* substitutional B on the C site with added H near the SiO2/4H-SiC{0001} interface, distance from interface 1 6.4 Å, within 4H-SiC, (0001) Si-face in contact with SiO2: DFT-r2SCAN (remark: one site in one model; the passivant doesn't stay bonded at the defect; not checked against measurements) energy cost of removing the bound H as a free atom with EF at the conduction band edge of 4H-SiC 0.80 eV
* Ca/W co-substituted Pca2₁ ZrO2 (Ca on 3.12% of cation sites, W on 3.12% of cation sites), 0 GPa, Zr30CaWO64 quasirandom supercell, single configuration: DFT (LDA) (remark: not checked against measurements) Hill average of the bulk modulus, KH 215 GPa, modulus of rigidity (Hill average) 106 GPa
* bixbyite In2O3, Li replacing In, C2-symmetry In site, charge +1, N↑ − N↓ = 1: DFT-r2SCAN distance of the lithium atom from its nominal lattice position 0.42 Å
* surface reaction CCHCHCHCO_ads → CCHCHCHC_ads + O_ads on single-crystal Rh(100): optB88-vdW//rev-vdW-DF2 (remark: not checked against measurements) energy of reaction with all species adsorbed separately -0.08 eV
* initially clean wurtzite ZnO(10-10) surface after adsorption of 11.9 H atoms per nm², 1.34 nm² surface cell: r2SCAN+rVV10 (remark: a rebuilt layer, which a real surface needn't reach; from a provisional projection) ⟨ICOHP⟩ of intact Zn–O back bonds before modification (lifted surface Zn bearing 2 added H) -2.42 eV, average ICOHP of the intact Zn–O back bonds after modification for a lifted surface Zn atom bonded to 2 added H -2.08 eV
* zinc-blende GaAs (F-43m), N on As's site next to interstitial H, net spin 1 μB at charge 0 and 0 μB at charge -1, in a metastable form at charge 0: DFT-HSE06 (remark: such values missed their lab check) reorganisation energy λ for q = -1, starting at the q = 0 equilibrium geometry 0.75 eV
* Sb2Te3, antimony recoil atom, tetradymite-type (R-3m), 6-fold Te coordination of the PKA, 140 atoms, 0 K, r2SCAN+rVV10 lattice constants, PKA launched ~3° from the reversed direction of one bond, 3° from the nearest PKA→neighbour bond vector, polar angle 127° from c, passing 0.2 Å from the Te atom 3.2 Å along its path, one run with E_PKA = 22.6 eV: r2SCAN molecular dynamics number of surviving Sb vacancies 0.00, number of surviving Te vacancies 1, final N_int + N_off-site + N_antisite 2, like-atom replacement count 0.00, final PKA distance d_final from its starting site 0.1 Å
* N on O's site in a stack of monoclinic HfO2(010) between TiN(001) electrodes with 7.5 more O per nm², 7.4 Å from the electrode's outer plane at interface 1, in the monoclinic HfO2, at a site bonded to 3 Hf, 9.4×10¹³ per cm²: DFT-r2SCAN (remark: one site in one model; not checked against measurements) formation energy at the metal gate Fermi level, chemical potentials from N2 and O2 molecules 4.38 eV
* interstitial hydrogen in amorphous indium tin zinc oxide (In:Sn:Zn = 1:1:1), site-averaged: HSE06 + transition-state theory with r2SCAN prefactors (remark: a learned potential made the glass; not checked against measurements; leaves out hops that are too fast for the theory, which lowers the mean) log10 k_hop(100 °C) in s⁻¹, minimum-Ea H⁺ transfer to a neighbouring O, defect charge +1 4.2, log10 k_hop(250 °C) in s⁻¹, minimum-Ea H⁺ transfer to a neighbouring O, defect charge +1 6.8, log10 k_hop(400 °C) in s⁻¹, minimum-Ea H⁺ transfer to a neighbouring O, defect charge +1 8.2
* the reactant complex of the gas-phase ligand exchange AlH(C2H5)2 + BH3 → AlH2(C2H5) + BH2CH2CH3, singlet: ωB97X-D3(BJ) B-C bond distance (bond that forms during the reaction) 3.51 Å, B-C Mayer bond order (bond formed by the reaction) 0.00
* monoclinic ZrO2 (P2_1/c), As replacing O, 3-coordinate O site, mean O–Zr bond length 2.09 Å, spin-only moments 0 μB (charge +5) and 1 μB (charge +4), charge +4 in a higher-lying local minimum: DD-r2SCAN (remark: it has rearranged away from the named sites; one charge is never the lowest (negative U); such values missed their lab check) emission linewidth at 0 K for electron capture by the +5 charge state 0.48 eV
* HfZrO4 (Pc), F–H complex (F_{O}–H_{i}), O site, 1 Hf + 2 Zr neighbours at a mean 2.11 Å, net moment 0 μB at charge 0 and 1 μB at charge -1: HISS (remark: one charge is never the lowest (negative U); such values missed their lab check) vertical excitation energy from the defect level to the CBM, initial charge state -1 1.67 eV
* reactant-side complex (gas-phase protolysis, W(NH2)2Cl4 + NH3 → W(NH2)3Cl3 + HCl), spin singlet: r2SCAN-D4//ωB97X-D3(BJ) (remark: not checked against measurements) ΔH(298 K) relative to separated reactants -49.3 kJ mol⁻¹
* (CH3)3CNH2* decomposition to CH3C(CH2)(CH3)NH2* and H* on the (110) face of molybdenum carrying 2.3 acetylacetonate groups per square nanometer, 1.75 nm² cell, acac: acetylacetonate: harmonic transition-state theory on RPBE//rev-vdW-DF2 (remark: the layer has a lower arrangement that the search missed; may be too fast, as any rise to the separated fragments isn't counted; the reactant is unbound in this method, so this means little) log10 k_fwd (s⁻¹) at 200 °C 3.0, log10 k_fwd (s⁻¹) at 300 °C 4.7, log10 k_fwd (s⁻¹) at 400 °C 5.9
* reaction Ni(iPr-dad)2* → Ni(iPr-dad)* + iPr-dad* on Ni/Si-terminated NiSi(111) precovered with 0.6 iPr-dad per nm², 1.54 nm² cell, iPr-dad: 1,4-diisopropyl-1,4-diazabutadiene: optB88-vdW//rev-vdW-DF2 (remark: the same calculation in rev-vdW-DF2 missed its lab check on clean surfaces' barriers; the layer rearranges into a higher form than its reference, and a lower one may exist; the clean surface's value is doubtful; DFT didn't follow the whole path; it binds differently on the clean surface) ΔETS relative to the clean surface (gas-phase reference for both) 0.82 eV
* monoclinic HfO2 (P21/c), Ti on Hf's site next to interstitial Li, net spin 1 μB at charge +2 and 0 μB at charge +1: DFT-HSE06 (remark: the same atoms are lower as another defect; the host also self-traps holes; from an extrapolated curve; such barriers missed their lab check, and real ones can be far lower) hole capture barrier from Marcus theory (initial charge state +1) 0.17 eV
* InGaZnO4 with an amorphous structure, O atom (neighbours In at 2.06 Å (which has 4 O), In at 2.07 Å (4 O), In at 2.17 Å (6 O); 2.48 Å from the defect) at an O vacancy (charge +2; the missing O was bonded to 3 In; nearest metals In at 2.1 Å, In at 2.2 Å, In at 2.4 Å, Ga at 3.2 Å and In at 3.3 Å): r2SCAN with half a core hole (remark: such values missed their lab check; a learned potential made the glass) ΔE_onset (O K-edge XAS, relative to the same atom without the defect) -0.11 eV, O K-edge XAS centroid shift vs. the same atom in the defect-free structure -0.26 eV
* ZrO2/SiO2 on a (001)-oriented silicon substrate, Si atom (bonded to 4 Si at 2.35 Å; 2.7 Å from the defect's centre; 7.1 Å into the Si from the Si/SiO2 interface at the channel's lower face) at interstitial H (charge -1; 7.4 Å into the Si from the Si/SiO2 interface at the channel's lower face) in a stack: HSE06 ΔSCF (remark: atoms' shifts narrowly missed their lab check; one small model of the interface; the frozen core made Si's shifts 12% too large in test molecules) Si 2p CLS vs. the average BE inside defect-free Si -0.45 eV
* gaseous NbCl5(AsH3), name: (arsine)pentachloroniobium: binary-encounter-Bethe (BEB) theory on G0W0 levels//ωB97X-D3(BJ) (remark: not checked against measurements) electron-impact total ionization cross section (TICS) at 12 eV 0.703 Å², electron-impact total ionization cross section (TICS) at 15 eV 4.36 Å², electron-impact total ionization cross section (TICS) at 20 eV 11.4 Å², electron-impact total ionization cross section (TICS) at 30 eV 20.2 Å², electron-impact total ionization cross section (TICS) at 50 eV 26.5 Å², electron-impact total ionization cross section (TICS) at 70 eV 27.3 Å²
* amorphous ternary oxide containing indium and zinc in a mole ratio of 5 to 1, In atom (bonded to 5 O; to 6 O without the defect; 2.27 Å from the defect) at an O vacancy (charge +2; the missing O was bonded to 3 In; nearest metals In at 2.3 Å, In at 2.5 Å, In at 3.0 Å, In at 3.6 Å and In at 3.7 Å): LAK on r2SCAN geometries (remark: such values missed their lab check, which had only other elements; a learned potential made the glass; includes a lasting rearrangement of the glass) ¹¹⁵In C_Q 281 MHz
* clean (0001) surface of ruthenium, C atom (bonded to H and 2 C; one of 2 alike) of intact adsorbed aniline, adsorbate coverage of 0.99 per nm²: RPBE ΔSCF on r2SCAN+rVV10 geometries (remark: not checked against measurements) core-level C 1s binding-energy shift (relative to C bonded to H and 2 C in gaseous aniline, C-C 1.39 Å, the higher in binding energy of 2 such, after adding the adsorbate-free surface's work function) -0.46 eV
* β-Si3N4(10-10) (4.5 NH2/nm², 4.5 NH/nm²), Cl atom (bonded to Zr; accepting an H bond from N; one of 2 alike) of intact adsorbed ZrCl4, adsorbate coverage of 0.76 per nm²: PBEsol ΔSCF on r2SCAN+rVV10 geometries (remark: not checked against measurements) Cl 2p3/2 binding energy minus that of Cl bonded to Zr in gaseous ZrCl4 -3.26 eV
* an O vacancy with added 2 H near the interface of SiO2 on GaN(1-100), 0.7 Å into the amorphous SiO2 from interface 1: DFT-HSE06 (remark: one site in one model) net magnetic moment (spin only) in charge state +1 1 μ_B, Hirshfeld spin population of the most spin-polarized atom, Ga, charge state +1 0.35 μ_B
* amorphous ternary oxide containing gallium and zinc in a mole ratio of 2 to 1, O atom (bonded to 3 Ga and 1 Zn; 2.96 Å from the defect) at an O vacancy with one H 2.0 Å away (charge -1; as H on metal; the missing O was bonded to 2 Ga and 2 Zn; the metals nearest to the vacant site are Ga at 1.5 Å, Zn at 1.6 Å, Ga at 2.0 Å, Zn at 2.7 Å and Zn at 2.8 Å): DFT-r2SCAN (remark: such values missed their lab check; a learned potential made the glass; metals trap two of the electrons) ¹⁷O NMR quadrupolar coupling parameter C_Q -2.01 MHz, asymmetry parameter η of the electric field gradient tensor 0.88
* Si adatom on Ni/Si-terminated δ-Ni2Si(001), unreconstructed, termination with the lowest surface energy: DFT-r2SCAN (remark: not checked against measurements; its lowest form is Ni vacancy plus Si adatom plus Ni adatom; this ideal face wouldn't be stable in equilibrium) effective formation energy at 300 °C relative to the stoichiometric bulk crystal 0.80 eV
* bare RuAl(110), ordered monolayer of C6H6O (R-OH → RO* + ½ H2, R = phenyl): optB88-vdW on rev-vdW-DF2 geometries (remark: this kind of calculation missed its lab check; r2SCAN+rVV10's magnetism here may be an artefact; at one density or more, a ring has leant over, and binds through its carbons) energetically most favourable coverage on a per-molecule basis, of 3.19 and 3.99 3.19 molecules/nm²
* zinc-blende CdS, Pd interstitial: DFT-HSE06 (remark: a lower state may be missing; less sure for a partly filled d or f shell; a charge may not be stable; this method missed its lab check) (+1/+2) thermodynamic transition level above the valence band edge 0.03 eV, (+1/+2) thermodynamic transition level below the conduction band edge 2.07 eV
* an O vacancy with added Cl near the interface of orthorhombic HfO2(100) on amorphous SiO2, 0.3 Å into the orthorhombic HfO2 from interface 1: TASK (remark: one site in one model; a metastable level in HSE06; includes a wider rearrangement of the stack; the same calculation in HSE06 missed its lab check) CTL (+2/+1) relative to the o-HfO2 VBM 0.10 eV, CTL (+1/0) relative to the o-HfO2 VBM 4.89 eV, CTL (0/-1) relative to the o-HfO2 VBM 2.96 eV
* uncovered β-Ga2O3 (010) surface, ordered monolayer of the thiol C6H6S (R-SH → RS* + H*, R = phenyl, H* on a surface anion), 2.91 molecules/nm², 2 per cell: r2SCAN+rVV10 on rev-vdW-DF2 geometries (remark: not checked against measurements; the uncoated surface has a lower, rebuilt form) ΔE_rxn per molecule (vs uncoated surface + gas, negative if favourable) -2.73 eV
* F-for-O substitution in amorphous In-Zn oxide with 1 In to every 5 Zn, site-averaged: HSE06 (relaxed in HSE06) + transition-state theory with r2SCAN prefactors (remark: a learned potential made the glass; not checked against measurements; a lower hop is often missed; one hop doesn't show how mobile it is) log10 of the F jump frequency per second via the lowest-barrier path, q = +1, at 100 °C -9.0, log10 of the F jump frequency per second via the lowest-barrier path, q = +1, at 250 °C -2.7, log10 of the F jump frequency per second via the lowest-barrier path, q = +1, at 400 °C 0.7
* a free-standing (101) film of 6 cation layers cut from anatase (I41/amd) TiO2, 2×1 cell, bare, doped with 1 Ce for Ti per 39 Å² cell, dopants in the second cation layer: r2SCAN+rVV10 (remark: not checked against measurements) average effective coordination number of Ce 5.9, mean Ce–ligand bond length 2.166 Å, mean Bader charge qB of cerium 2.38 e, change in bond vectors far from the dopant atoms (mean) 0.02 Å
* a-SiO2 (4.1 OH/nm²), band of the N-C stretch of CH2 bonded to C and N (mixed with the rock of CH3 bonded to C; C-C stretch of CH3 bonded to C; the lower in wavenumber of 2 such; one mode per cell) at the reacting site before the step (O)2Hf(NEtMe)2* + H2O → (O)2Hf(NEtMe)(OH)* + HNEtMe (earlier: Hf(NEtMe)4 binds at O-H and loses NEtMe as HNEtMe, then the grafted group loses NEtMe as HNEtMe to another O-H), cell area 1.5 nm²: r2SCAN+rVV10 (remark: such values missed their lab check in r2SCAN+rVV10; one small patch, and a learned potential made the glass) harmonic wavenumber 890 cm-1, harmonic vibrational frequency upon H-to-D isotopic substitution 721 cm-1